Simulation summary

[rev-vdW-DF2] solid Re(C7H15O2)O3 (C7H15O2 has SMILES COC(C)(C)C(C)(C)[O-]), molecular crystal, space group Pbca, 8 formula units per primitive cell (remark: this method missed its lab check on differences between like compounds; this functional's sublimation energies depend on the pseudopotentials): electronic sublimation energy (no vibrational corrections) = 111.5 kJ/mol, enthalpy of sublimation at 298 K, estimated as the static sublimation energy minus 2RT = 106.6 kJ/mol, ΔE (crystal → unrelaxed gas-phase molecules) = 116.8 kJ/mol, ΔE_relax (isolated molecule, crystal geometry → optimized geometry) = -5.3 kJ/mol
[DFT (r2SCAN)] missing Ge atom close to the SiO2/Ge(001) heterointerface, 0.8 Å into the Ge from interface 1, at a site bonded to 2 Ge + 2 O (remark: one site in one model; one charge is only metastable; the defect moves or rebonds away from this site; includes a wider rearrangement of the stack; the carrier is trapped on other atoms nearby; not converged with the cell's size; the same calculation in HSE06 missed its lab check): energy of the -1/-3 charge transition level above the valence-band maximum of germanium = 0.31 eV
[DFT (r2SCAN)] interstitial H in amorphous In-Ga-Sn-Zn oxide (In:Ga:Sn:Zn = 2:1:1:2) (remark: a learned potential made the glass; not checked against measurements): σ over sites of the lowest single-hop barrier, proton hopping to another O, charge +1 = 0.23 eV
[DFT (r2SCAN)] copper (Fm-3m), periodically ordered alloy containing 1 Ir_Cu per 16 Cu lattice sites, neutral Cu15Ir cell of symmetry Im-3m, in tension along [110], other stresses relaxed: lateral strain ε_lat normal to the plane containing the load axis and [001] at 1% longitudinal tensile strain = 0.2 %, lateral strain ε_lat normal to the plane containing the load axis and [001] at 2.5% longitudinal tensile strain = 0.4 %, lateral strain ε_lat normal to the plane containing the load axis and [001] at 5% longitudinal tensile strain = 1.0 %, lateral strain ε_lat normal to the plane containing the load axis and [001] at 6.2% longitudinal tensile strain = 1.4 %, lateral strain ε_lat normal to the plane containing the load axis and [001] at 7.5% longitudinal tensile strain = 1.8 %, lateral strain ε_lat normal to the plane containing the load axis and [001] at 8.1% longitudinal tensile strain = 2.1 %
[DFT-PBEsol] α-cristobalite SiO2(101) with 4.9 single silanols per nm², band of the antisymmetric Si-O stretch of O bonded to two Si (one mode per cell) at the reacting site before the step O-SiMe3* + ZrCp(NMe2)3 → O-Zr(C5H5)(NMe2)2* + SiMe3(NMe2) (earlier: SiMe3(NMe2) binds at O-H and loses NMe2 as HNMe2), 1.6 nm² cell: average interatomic distance in the bonds that stretch = 1.637 Å
[HSE06 ΔSCF on r2SCAN geometries] gallium mononitride, nearest-neighbor P_N–Li_i pair, charge +1, atom: Li with 3 N at 1.98 to 1.99 Å, 6 Ga at 2.34 to 2.45 Å and 1 P at 2.54 Å, part of the defect (remark: such values missed their lab check, which had only other elements): Li 1s XPS chemical shift vs. Li on the Ga site (q = -2) = 3.89 eV
[PBEsol ΔSCF on r2SCAN geometries] monoclinic hafnium dioxide, nearest-neighbor C_O–Mg_Hf pair, charge -2, on the O site with 3 Hf at 2.04 to 2.14 Å, atom: Hf with 6 O at 2.13 to 2.19 Å and 1 C at 2.15 Å, 2.1 Å from the defect (remark: such values missed their lab check, which had only other elements; the frozen core may make Hf's shifts 10 to 20% too large): E_B(Hf 4f) − E_B(Hf 4f, perfect crystal) = -1.13 eV
[rev-vdW-DF2] amorphous InGaZnO4 with 6.9 OH per nm², band of the scissor of SiH2 bonded to N and O (one mode per cell) at the reacting site before the step O-H* + O-SiH2(NHtBu)* → (O)2SiH2* + tBuNH2 (earlier: SiH2(NHtBu)2 binds at O-H and loses NHtBu as tBuNH2), 1.2 nm² cell (remark: such values missed their lab check in r2SCAN+rVV10; one small patch, and a learned potential made the glass): vibrational frequency in the harmonic approximation = 921 1/cm
[PBEsol on HSE06 geometries] 4H-carborundum, nearest-neighbor Mg_Si–Ti_Si pair, 4H polytype, charge 0, spin 1, on the quasi-cubic site of Si and the quasi-cubic site of Si, about C1 symmetry, nucleus: Ti with 4 C at 1.91 to 2.03 Å, part of the defect, 4.98 Å from the atom with the most spin (remark: the ground state is unsure): N↑ − N↓ in the atom's Voronoi cell = 0.044 electrons
[HSE06 ΔSCF on r2SCAN+rVV10 geometries] (2×1)-reconstructed Si0.5Ge0.5(100) with each dimer atom capped by a single H, Cl atom (in AlCl2; bonded to Al; one of 2 alike) of the adsorbed product of the step Si-H* + AlCl3 → Si-AlCl2* + HCl, coverage 0.82 per nm² (remark: its lab check passed, but had no case like this; one random arrangement of the alloy; the product may have lower forms): Cl 2p3/2 binding energy (referenced to the vacuum level of the adsorbate-free surface, calibrated to one measured line) = 204.17 eV
[HSE06 on r2SCAN+rVV10 geometries] polar orthorhombic (Pca21) HfO2 with Y on 9.38% of the cation sites and V on 9.38% of the cation sites, stress-free, one quasi-random Hf26Y3V3O64 cell, uniform polarization reversal through the tetragonal structure (remark: not checked against measurements): ferroelectric switching barrier = 43.5 meV per formula unit
[ωB97X-D3(BJ)] the gas-phase ligand exchange Ni(CH2CHCH2)Cp + BCl3 → NiCpCl + BCl2CH2CHCH2: distance between the newly bonded Ni and Cl atoms in the first product = 2.10 Å, Mayer bond index for the Ni-Cl bond formed in the first product = 1.02, first product's Hirshfeld charge on nickel = 0.26 e, d(B–C) of the new bond in the second product = 1.57 Å, B–C Mayer bond order in the second product (new bond) = 1.14, Hirshfeld (stockholder) charge on the second product's B atom = 0.18 e
[B3LYP-D4/C-PCM] second transition state in the aqueous cleavage of the Si-N bond of Si(OH)-NH at a corner of the cage Si4(NH)6, whose other corners bear H (a cluster model of silicon nitride) by H3PO4, 3 further explicit waters, etchant at 1 mol/L, associative path; at this point: H transfer: r(Si–N_leaving) = 1.735 Å, abs(ν_imag) = 784 1/cm
[PW6B95-D3(BJ)//ωB97X-D3(BJ)] the product complex of the gas-phase ligand exchange Nb(CH3)F4 + Al(CH3)3 → Nb(CH3)2F3 + Al(CH3)2F, singlet (remark: not checked against measurements): 298 K enthalpy referenced to the isolated reactants = -143.8 kJ/mol
[DD-PBE0 on HSE06 geometries] diamond cubic Si (Fd-3m), interstitial Rh, charge +1, spin 1, about Td symmetry, nucleus: Si with 4 Si at 2.36 to 2.40 Å and 1 Rh at 2.75 Å, 2.75 Å from the atom with the most spin, mean of 6 alike: N↑ − N↓ in the atom's Voronoi cell = 0.031 electrons
[transition-state theory with Eckart tunneling on ωB97M-V//ωB97X-D3(BJ)] exchange reaction WOCl4(g) + Ga(CH3)3(g) → WO(CH3)Cl3(g) + Ga(CH3)2Cl(g) (remark: not checked against measurements; one step's saddle wasn't found in DFT; overstated, as the saddle lies below the reactants): log10 of the high-pressure-limit rate constant (cm³ molecule⁻¹ s⁻¹) at 100 °C = -15.5, log10 of the high-pressure-limit rate constant (cm³ molecule⁻¹ s⁻¹) at 200 °C = -15.5, log10 of the high-pressure-limit rate constant (cm³ molecule⁻¹ s⁻¹) at 300 °C = -15.4, log10 of the high-pressure-limit rate constant (cm³ molecule⁻¹ s⁻¹) at 400 °C = -15.3